{"formula": "amorphous phase of GeSe", "case": "reaction Ge-Ge + HF → Ge-F + H-Ge of one molecule with one Ge-Ge bond, at one 2.62 Å bond picked for a low transition state, with the attacked Ge bonded to 2 Se and 2 Ge, and the leaving Ge to 1 Se and 2 Ge at angles of 81° and 101° to the bond", "xc": "PBE0-D3(BJ) on r²SCAN+rVV10 geometries", "remark": "barely checked against measurements; a learned potential made the glass; other bonds change too; probably about 0.2 eV too low, to judge by coupled cluster on molecules", "transition-state energy (relative to the free gas and the empty glass) [eV]": 1.28, "activation barrier (from the molecule's lowest state beside the bond) [eV]": 0.93}
{"formula": "amorphous phase of La2Hf2O7", "case": "reaction La-O + NH3 → La-NH2 + H-O of one molecule with one La-O bond, lowest found in a search over such bonds", "xc": "r²SCAN on r²SCAN+rVV10 geometries", "remark": "barely checked against measurements; a learned potential made the glass; probably about 0.2 eV too low, to judge by coupled cluster on molecules; the search is unsure in glasses with a metal; the energy may include a settling of the glass", "transition-state energy (relative to the free gas and the empty glass) [eV]": 0.37}
{"formula": "silicon-rich hydrogenated amorphous silicon nitride (SiN:H) with 13% H (modelled as Si52N56H16)", "case": "reaction Si-N + HBr → Si-Br + H-N of one molecule with one Si-N bond, lowest found in a search over such bonds", "xc": "r²SCAN on r²SCAN+rVV10 geometries", "remark": "barely checked against measurements; the glass is a bond-switching model; probably about 0.2 eV too low, to judge by coupled cluster on molecules; the molecule may have easier ways to react; the attacked bond doesn't fully break", "transition-state energy (relative to the free gas and the empty glass) [eV]": 0.10}
{"formula": "borosilicate glass with four B to 15 Si (modelled as Si30B8O72)", "case": "reaction Si-O + HCl → Si-Cl + H-O of one molecule with one Si-O bond, at one 1.61 Å bond picked as typical, with the attacked Si bonded to 4 O, and the leaving O to 2 Si at an angle of 144° to the bond", "xc": "PBE0-D3(BJ) on r²SCAN+rVV10 geometries", "remark": "barely checked against measurements; the glass is a bond-switching model; probably about 0.2 eV too low, to judge by coupled cluster on molecules", "transition-state energy (relative to the free gas and the empty glass) [eV]": 1.55, "activation barrier (from the molecule's lowest state beside the bond) [eV]": 1.95}
{"formula": "amorphous phase of Nb2O5", "case": "reaction Nb-O + H2S → Nb-SH + H-O of one molecule with one Nb-O bond, at one 1.83 Å bond picked for a low product, with the attacked Nb bonded to 5 O, and the leaving O to 2 Nb at an angle of 109° to the bond", "xc": "r²SCAN+rVV10", "remark": "barely checked against measurements; a learned potential made the glass; probably about 0.2 eV too low, to judge by coupled cluster on molecules; the search is unsure in glasses with a metal; the attacked bond doesn't fully break", "transition-state energy (relative to the free gas and the empty glass) [eV]": 0.21, "activation barrier (from the molecule's lowest state beside the bond) [eV]": 0.46}
{"formula": "hydrogenated amorphous carbon (a-C:H) with 36% H (modelled as C96H54)", "case": "reaction C=C + NH3 → C(NH2)-CH of one molecule with one C=C bond, at one 1.34 Å bond picked as typical, with the attacked C bonded to 1 H and 2 C, and the double bond's other C to 3 C at angles of 117° and 126° to the bond", "xc": "r²SCAN on r²SCAN+rVV10 geometries", "remark": "barely checked against measurements; the glass is a bond-switching model; probably about 0.2 eV too low, to judge by coupled cluster on molecules", "transition-state energy (relative to the free gas and the empty glass) [eV]": 3.53, "activation barrier (from the molecule's lowest state beside the bond) [eV]": 2.62}
{"formula": "amorphous phase of ZrSiO4", "case": "reaction Si-O + NH3 → Si-NH2 + H-O of one molecule with one Si-O bond, at one 1.68 Å bond picked as typical, with the attacked Si bonded to 4 O, and the leaving O to 2 Si and 1 Zr at angles of 87° and 123° to the bond", "xc": "rev-vdW-DF2 on r²SCAN+rVV10 geometries", "remark": "barely checked against measurements; a learned potential made the glass; other bonds change too; probably about 0.2 eV too low, to judge by coupled cluster on molecules; the search is unsure in glasses with a metal; the highest of 3 saddles; a higher saddle may lie on the way", "transition-state energy (relative to the free gas and the empty glass) [eV]": 2.15}
{"formula": "hydroxylated (101) surface of α-cristobalite SiO2, 4.9 OH nm⁻², all single silanols", "case": "reaction O-AlEt2* + O3 → O-AlEt(CH2CH2-OOOH)* (oxidant's insertion; following O-H* + AlEt3 → O-AlEt2* + C2H6; the grafted Al is bonded to one O and one OH of the surface), 1.63 nm² cell", "xc": "HSE06-D3(BJ)//r²SCAN+rVV10", "remark": "not checked against measurements; a higher saddle may lie on the way; a lower path may exist; a spin crossing wasn't calculated; one determinant describes ozone poorly", "transition-state energy (relative to the separated reactants) [eV]": -0.36, "reverse barrier (from an intermediate) [eV]": 2.08}
{"formula": "amorphous SiOCN (hydrogen content 11 at.%, cell composition Si40O40N18C10H14)", "case": "reaction Si-C + HBr → Si-Br + H-C of one molecule with one Si-C bond, at one 1.86 Å bond picked as typical, with the attacked Si bonded to 2 O, 1 N and 1 C, and the leaving C to 2 H and 2 Si at angles of 109°, 110° and 112° to the bond", "xc": "r²SCAN+rVV10", "remark": "barely checked against measurements; the glass is a bond-switching model; probably about 0.2 eV too low, to judge by coupled cluster on molecules; the highest of 2 saddles; a higher saddle may lie on the way", "transition-state energy (relative to the free gas and the empty glass) [eV]": 1.44, "activation barrier (from the molecule's lowest state beside the bond) [eV]": 2.04}
{"formula": "amorphous phase of HfAl2O5", "case": "reaction Hf-O + NH3 → Hf-NH2 + H-O of one molecule with one Hf-O bond, at one 1.96 Å bond picked for a low product, with the attacked Hf bonded to 6 O, and the leaving O to 2 Hf at an angle of 139° to the bond", "xc": "r²SCAN+rVV10", "remark": "barely checked against measurements; a learned potential made the glass; other bonds change too; probably about 0.2 eV too low, to judge by coupled cluster on molecules; the search is unsure in glasses with a metal; leaves out any barrier to the bond's final parting", "transition-state energy (relative to the free gas and the empty glass) [eV]": 1.86}
{"formula": "organosilicate glass (SiCOH) with one methyl group to each Si (modelled as Si22C22O33H66)", "case": "reaction Si-O + CH3OH → Si-OCH3 + H-O of one molecule with one Si-O bond, at one 1.64 Å bond picked for a low transition state, with the attacked Si bonded to 3 O and 1 C, and the leaving O to 2 Si at an angle of 127° to the bond", "xc": "PBE0-D3(BJ) on r²SCAN+rVV10 geometries", "remark": "barely checked against measurements; the glass is a bond-switching model; probably about 0.2 eV too low, to judge by coupled cluster on molecules", "transition-state energy (relative to the free gas and the empty glass) [eV]": 1.08, "activation barrier (from the molecule's lowest state beside the bond) [eV]": 1.62}
{"formula": "amorphous phase of GeSe2", "case": "reaction Ge-Se + NH3 → Ge-NH2 + H-Se of one molecule with one Ge-Se bond, at one 2.37 Å bond picked for a low transition state, with the attacked Ge bonded to 4 Se, and the leaving Se to 2 Ge at an angle of 101° to the bond", "xc": "PBE0-D3(BJ) on r²SCAN+rVV10 geometries", "remark": "barely checked against measurements; a learned potential made the glass; probably about 0.2 eV too low, to judge by coupled cluster on molecules; a higher saddle may lie on the way", "transition-state energy (relative to the free gas and the empty glass) [eV]": 0.32, "activation barrier (from the molecule's lowest state beside the bond) [eV]": 0.75}